First-principles data

amorphous InGaZnO<sub>4</sub> (a-InGaZnO<sub>4</sub>), Ga atom (bonded to 5 O; 3.15 Å from the defect) at an O vacancy (charge +2; the missing O was bonded to 2 Ga and 1 Zn; nearest metals Zn at 1.6 Å, Ga at 2.3 Å, Ga at 2.3 Å, Ga at 2.6 Å and Ga at 3.2 Å)
functional: HSE06 on r2SCAN geometries
remark: such values missed their lab check; a learned potential made the glass
gallium-71 quadrupolar coupling C_Q: -18.0 MHz

MoO<sub>2</sub>Cl(ad) → MoOCl(ad) + O(ad) on β-Mo<sub>2</sub>N(001) (Mo/N-terminated)
functional: r2SCAN+rVV10//rev-vdW-DF2
remark: this method puts whole depositions too far uphill
Δ<sub>r</sub>E for separately adsorbed species: 0.26 eV

MoP [P-6m2], freestanding 1.43-nm-thick (0001)-oriented thin film, 9 atomic layers, both faces Mo-terminated
functional: PBEsol + non-self-consistent spin-orbit coupling on rescaled r2SCAN geometries
Fermi-level DOS per atom: 0.604 states/(eV atom)

the reaction MoCp(CO)2(NO)* + O* → Mo(cyclo[CCHCHCHCH])(CO)2(NO)* + OH* on Mo(110)
functional: harmonic transition-state theory on RPBE//rev-vdW-DF2
remark: a much lower path may exist; further bonds break past the saddle
log10 k<sub>fwd</sub> (s⁻¹ per site, unit coverages) at 200 °C: -13.8
log10 k<sub>fwd</sub> (s⁻¹ per site, unit coverages) at 300 °C: -9.0
log10 k<sub>fwd</sub> (s⁻¹ per site, unit coverages) at 400 °C: -5.7

amorphous Al<sub>2</sub>O<sub>3</sub> surface bearing 7.2 OH groups per nm², reaction Mo(cht)(CO)3 → Mo(cht)(CO)2* + CO (Mo(cht)(CO)3 = tricarbonyl(cycloheptatriene)molybdenum) at a full inhibitor layer of ethanol (bound by EtOH + OH* → C2H5O* + H2O; 5.4 per nm²), less one molecule per cell,, 1.11 nm² cell
functional: ωB97M-V//r2SCAN+rVV10
remark: not checked against measurements; a spectator ligand has slipped on or left its metal; one patch of a glass that a learned potential made; the separated products may be too high; the slab has a lower form
reaction energy from the separated reactants to the separated products: 1.23 eV

amorphous HfO<sub>2</sub> surface bearing 6.7 OH groups per nm², reaction O-H* + Hf(MeCp)2Me(OMe) → O-Hf(MeCp)2(OMe)* + CH4 (Hf(MeCp)2Me(OMe) = methoxo(methyl)bis(methylcyclopentadienyl)hafnium) at a full inhibitor layer of acetylacetone (enol) (bound by Hacac + OH* → C5H7O2* + H2O; 3.3 per nm²), 1.19 nm² cell
functional: rev-vdW-DF2//r2SCAN+rVV10
remark: not checked against measurements; a higher saddle may lie on the way; a spectator ligand has slipped on or left its metal; a surface atom is drawn up, over an unknown barrier; an unconfirmed saddle; one patch of a glass that a learned potential made
transition-state energy referenced to the reactants at infinite separation: 2.12 eV
activation barrier from the adsorbed state: 2.79 eV
increase in TS energy caused by the inhibitor, relative to the uninhibited surface, each at its best site: 2.52 eV

Ga DB backed by three As atoms near the GaAs(110)/HfO<sub>2</sub> interface, 1.0 Å into the GaAs from interface 2, the lower (110) face of GaAs against HfO2, total charge +1, reaction: Ga-H + H on an anion → bare Ga + H2
functional: HISS
remark: one path at one site in one model; not checked against measurements
barrier height for the reverse reaction: 0.55 eV

α-cristobalite SiO<sub>2</sub>(101) slab terminated by 4.9 single Si–OH groups per nm² of surface, etch step (*O)3Si(SH) + HF(g) + H2O(g) → (*O)3SiF + H2O(g) + H2S(g) (HF replacing SH, with H2O as the proton's relay), 1.63 nm² cell
functional: rev-vdW-DF2//r2SCAN+rVV10
remark: not checked against measurements
pre-reaction coadsorption energy of the two molecules (negative values indicate binding): -1.18 eV
reaction energy from separated reactants to separated products: -0.62 eV
ΔE on going from isolated reactants to isolated products at the preferred site among those tested: -0.72 eV
reaction energy before product desorption (relative to isolated reactants): -1.52 eV
energy required to desorb both gaseous products: 0.90 eV

ring-C6 adsorbed on Ni-terminated δ-Ni2Si(100) (axes b < a < c), ring-C6: a ring of bare carbon atoms
functional: r2SCAN+rVV10//rev-vdW-DF2
remark: the same calculation in rev-vdW-DF2 missed its lab check
ΔE<sub>f</sub> [CH<sub>4</sub>(g)/H<sub>2</sub>(g) reference]: 14.03 eV

P-3m1 Pt2Al3(01-12) roughened by a half-monolayer strip of its own atoms between two straight steps, steps about 17.9 Å apart, 151 Å² surface cell
functional: PBEsol + Boltzmann transport
remark: the same calculation in r2SCAN missed its lab check on pure metals
drift-momentum loss fraction 1 − p on electron scattering (specular = 0): 0.564
⟨Δρ·d⟩ per surface, average over current directions, thick film: 16.12 μΩ cm nm
Δρ·d per surface (thick-film limit, current along [2-1-10], parallel to the steps): 3.27 μΩ cm nm
single-surface contribution to Δρ·d in a thick film with [01-1-1] current transverse to the steps: 29.01 μΩ cm nm

Au interstitial in a-W<sub>4</sub>N, relaxed from the largest voids, mean over sites
functional: r2SCAN
remark: a learned potential made the glass
atoms-in-molecules (AIM) charge on Au in its relaxed site: -1.00 e
Au Bader volume at the local minimum: 18.8 Å³
atomic magnetic moment of Au at a local energy minimum: 0.0 μB
d<sub>min</sub>(Au–X) at rest, X = any neighbouring atom: 2.56 Å

C substituting for Si close to the interface between SiO<sub>2</sub> and 4H-SiC(1-100), 2.0 Å into the 4H-SiC from interface 1, at a site bonded to 4 C
functional: HSE06
remark: one site in one model; one charge is only metastable; includes a wider rearrangement of the stack; this method missed its lab check
thermodynamic charge-state transition energy (+2/+1) measured from the valence band top of 4H-SiC: -0.92 eV
+2/+1 charge-transition level with respect to the 4H-SiC CBM, positive below it: 4.06 eV
thermodynamic charge-state transition energy (+2/+1) measured from the valence band top of amorphous SiO<sub>2</sub>: 1.23 eV
trap level (+2/+1) below E<sub>C</sub> of a-SiO<sub>2</sub>: 6.24 eV

gas-phase reaction MoF5 → MoF4 + F
functional: optB88-vdW//PBE0-D3(BJ)
enthalpy change for the reaction at 298 K: 455.6 kJ mol⁻¹

H-terminated Ge(001)-(2×1) under −3.0% biaxial strain, reaction H* + H* → H2(g) (recombinative desorption; both atoms leave one Ge atom) with both atoms from the first of two neighbouring top atoms that aren't dimerised (GeH-H and GeH-H), 2.41 nm² cell
functional: ωB97M-V//r2SCAN+rVV10
remark: not checked against measurements
ΔE to the non-interacting products (reaction energy): 1.05 eV
ΔE(ads. products), pre-desorption reaction energy: 1.19 eV

Ge dangling bond back-bonded to three Ge atoms near the GeO<sub>2</sub>/Ge(001) interface, 1.5 Å into the Ge from interface 2, total charge 0, reaction: Ge-H → H in one of that atom's back bonds
functional: HISS
remark: one path at one site in one model; the bonds that change differ from those named; not checked against measurements
ΔE‡ (forward): 1.26 eV
barrier height for the reverse reaction: 0.51 eV
total-energy change from initial to final state: 0.75 eV

bare Cu(111), reaction SiH3(NiPr2) → C6H16NSi* + H* (by C-H scission; SiH3(NiPr2) = (diisopropylamino)silane) at a full inhibitor layer of aniline (bound by aniline → C6H6N* + ½ H2; 5.4 per nm²), less one molecule per cell,, 1.48 nm² cell
functional: r2SCAN+rVV10
Bader charge of the reacting C atom at the transition state: -0.18 e
Bader charge of the reacting H atom at the transition state: -0.12 e

amorphous oxide of In and Zn in the atomic ratio 5:1, In atom (bonded to 6 O; 3.87 Å from the defect) at an O vacancy holding one H (charge +1; as H on metal; the missing O was bonded to 3 In and 1 Zn; nearest metals In at 2.0 Å, Zn at 2.5 Å, In at 2.6 Å, In at 2.8 Å and In at 3.0 Å)
functional: HSE06 on r2SCAN geometries
remark: such values missed their lab check, which had only other elements; a learned potential made the glass
quadrupole coupling constant C_Q of ¹¹⁵In: 243 MHz

gaseous CFCl3, name: trichlorofluoromethane
functional: binary-encounter-Bethe (BEB) theory on Hartree-Fock orbitals with an ωB97M-V threshold
remark: not checked against measurements
rate coefficient for ionization by electron impact (Maxwell–Boltzmann distribution, k_BT_e = 2 eV): 1.1e-16 m³/s
rate coefficient for ionization by electron impact (Maxwell–Boltzmann distribution, k_BT_e = 3 eV): 1.3e-15 m³/s
rate coefficient for ionization by electron impact (Maxwell–Boltzmann distribution, k_BT_e = 5 eV): 1.1e-14 m³/s
rate coefficient for ionization by electron impact (Maxwell–Boltzmann distribution, k_BT_e = 10 eV): 6.5e-14 m³/s

gas-phase dissociative electron attachment e⁻ + CH2=CMeCOOMe → CH3C(CH2)CO + OCH3⁻, parent molecule: methyl methacrylate
functional: ωB97M-V//ωB97X-D3(BJ)
remark: not checked against measurements
thermochemical reaction threshold ΔE(0 K): 2.70 eV

the aqueous cleavage of the Ge-O bond of Ge(OH)3-OGeH3 (a cluster model of GeO2) by H3PO4, 3 further explicit waters, etchant at 1 mol/L, associative path
functional: PBE0-D3(BJ)/SMD//B3LYP-D4
remark: this method missed its lab check
free energy of the pre-reaction complex with respect to the isolated reactants at 25 °C: 9.8 kJ mol⁻¹
first transition-state free energy referenced to the reactants at infinite separation (germanium–oxygen bond formation, 25 °C): 27.5 kJ mol⁻¹
G<sub>rel</sub> of the 1st intermediate (adduct, T = 25 °C, referenced to separated reactants): 18.5 kJ mol⁻¹
Gibbs free energy of the second transition state (H transfer) relative to the separated reactants at 25 °C: 20.5 kJ mol⁻¹
relative Gibbs energy of the adduct INT2 (25 °C, separated reactants as zero): 26.2 kJ mol⁻¹
Gibbs energy ΔG of the Ge–O bond-breaking transition state TS3 at 25 °C referenced to infinitely separated reactants: 35.4 kJ mol⁻¹

rearranged InF<sub>3</sub>(C<sub>2</sub>H<sub>4</sub>)⁺ → InF<sub>2</sub>(C<sub>2</sub>H<sub>4</sub>) + F⁺ (gas phase)
functional: ωB97M-V//ωB97X-D3(BJ)
remark: not checked against measurements
D(0 K): 11.87 eV

beta-Ga<sub>2</sub>O<sub>3</sub>, Bi substituting for Ga, charge +2, on the Ga site with 6 O at 1.94 to 2.07 Å, atom: O with 2 Ga at 1.89 to 2.01 Å and 1 Bi at 2.07 Å, 2.1 Å from the defect
functional: r2SCAN ΔSCF
remark: such values missed their lab check
O 1s XPS chemical shift vs. the equivalent site in the defect-free crystal: 1.32 eV
O 1s core-level binding energy shift relative to the average over O sites in the perfect crystal: 1.09 eV
O 1s BE shift due to initial-state effects, relative to the same lattice site in the pristine bulk: 1.79 eV
final-state term of the O 1s CLS (referenced to the equivalent site in the defect-free bulk): -0.47 eV

polar orthorhombic (Pca21) ZrO2 with Gd on 6.25% of the cation sites, Sc on 6.25% of the cation sites and compensating vacancies on 3.12% of the O sites, stress-free, one quasi-random Zr28Gd2Sc2O62 cell
functional: HSE06 on r2SCAN+rVV10 geometries
remark: not checked against measurements; a more distorted form of the stress-free polar phase is lower; 4f levels left out
calculated band gap (counting any defect levels): 5.0 eV

isolated neutral H–Os diatomic system, lowest electronic state found, relative to the separate atoms
functional: scalar-relativistic Hartree-Fock
remark: not checked against measurements; lacks spin-orbit coupling, which matters here
energy relative to the separated atoms at R = 1 Å: 7.894 eV
energy relative to the separated atoms at R = 1.1 Å: 3.961 eV
energy relative to the separated atoms at R = 1.2 Å: 1.553 eV
energy relative to the separated atoms at R = 1.3 Å: 0.123 eV

gaseous ReO(NH2), name: amidooxorhenium
functional: CCSD(T)//ωB97X-D3(BJ)
remark: not checked against measurements; a ground state's spin is unsure
adiabatic electron affinity: 1.51 eV
vertical detachment energy (VDE) of the anion: 1.68 eV

an intermediate of the gas-phase ligand exchange MoOCl4 + Al(CH3)3 → MoO(CH3)Cl3 + Al(CH3)2Cl, singlet, with both the old and the new bonds
functional: r2SCAN-D4//ωB97X-D3(BJ)
remark: not checked against measurements
H − H(separated reactants) at 298 K: -41.5 kJ mol⁻¹

gaseous IrMe(CO), name: carbonyl(methyl)iridium
functional: B2GP-PLYP-D3(BJ)//ωB97X-D3(BJ)
remark: not checked against measurements
VIE: 8.17 eV
adiabatic IP: 8.14 eV
vertical electron affinity: 0.80 eV
vertical detachment energy (VDE) of the anion: 2.88 eV

a vacancy of S beside a vacancy of S across the layer in free-standing monolayer 2H-WS2
functional: HSE06
lowest-energy charge state for a mid-gap Fermi level: 0.00 e
largest stable q (signed): 0.00 e
lower limit of the stable charge-state range: -1 e

hydrogenated amorphous silicon carbide (a-SiC:H, 42 at.% H, Si<sub>40</sub>C<sub>44</sub>H<sub>60</sub> cell), reaction Si-CH3 + H2O → Si-OH + CH4 of one molecule with one Si-CH3 bond, at one 1.89 Å bond picked for a low product, with the attacked Si bonded to 3 C and 1 Si, and the leaving C to 3 H and 1 Si at angles of 107°, 107° and 119° to the bond, at the transition state
functional: r2SCAN+rVV10
remark: the glass is a bond-switching model
imaginary frequency ν‡ with the rest of the glass network frozen: 1135 cm-1
Si–C distance for the scissile bond (attacked to departing atom): 2.33 Å
d(Si–O) between the attacked atom and the O from the molecule: 1.93 Å
distance between the attacking molecule's oxygen and the transferring hydrogen: 1.18 Å
r(leaving C···transferred H): 1.39 Å

substitutional Sb at the Co site 3.8 Å below the Si-terminated CoSi<sub>2</sub>(111) surface
functional: BEEF-vdW on rescaled rev-vdW-DF2 geometries
remark: the same calculation in rev-vdW-DF2 missed its lab check on pure metals; the thin clean slab is slightly more stable with its upper planes slid; metastable, as a structure with a displaced host atom lies lower
substitution energy of Sb for Co (Sb referenced to gas-phase SbH<sub>3</sub> minus 3/2 H<sub>2</sub>, Co to ferromagnetic bulk Co): 2.39 eV

wurtzite Al0.67Sc0.33N with Ge on 12.5% of the cation sites and compensating vacancies on 4.17% of the cation sites, stress-free, one quasi-random Al24Sc16Ge6N48 cell
functional: r2SCAN
stiffened longitudinal acoustic velocity along c: 8.30 km/s

Ca<sub>5</sub>Hg<sub>3</sub> [I4/mcm], r2SCAN structure
functional: HSE06 + Boltzmann transport with a constant mean free path
remark: the same calculation in r2SCAN missed its lab check
apparent carrier density 1/(e·abs(⟨R<sub>H</sub>⟩)) at 295 K: 1.85 ×10²² cm⁻³
Hall mobility per nanometre of carrier mean free path (T = 295 K): 1.56 cm² V⁻¹ s⁻¹